1. SiSe2F5 (C2/m, monoclinic): rVV10 density of states within about 0.2 eV of the Fermi level 0.137 states/eV per atom
2. WMoRu (P4/nmm, tetragonal): HSE06 density of states within about 0.2 eV of the Fermi level 0.444 states/eV per atom
3. Co3Ag2Ru3 (P3m1, trigonal): LDA (remark: not the ground state) density of states within about 0.2 eV of the Fermi level 1.319 states/eV per atom, spin polarisation near the Fermi level -2.19 %, largest spin moment on one atom 1.410 μB
4. SnPtS2Te2 (P3m1, trigonal), +2% equibiaxial strain in (0001): r2SCAN+D3(BJ) density of states within about 0.2 eV of the Fermi level 0.285 states/eV per atom, energy relative to the unstrained cell 6.332 meV/atom, mean in-plane stress, positive in tension 1.741 GPa